Calculated properties

## decomposition of surface-bound Si$_{2}$H$_{6}$ to surface-bound SiH$_{3}$SiH$_{2}$ and H on Ru(0001) with 5.9 coadsorbed O atoms per nm², 1.02 nm² surface supercell
rev-vdW-DF2 results
remark: this method missed its lab check on clean surfaces' barriers; an adsorbate has partly split; it may split as it lands
E$_{a}$ from the adsorbed reactant: 0.04 eV

## decomposition of surface-bound BHOH to surface-bound BOH and hydrogen adatom on Mo(110)
rev-vdW-DF2 results
remark: this method missed its lab check
E$_{a}$ from the adsorbed reactant: 0.13 eV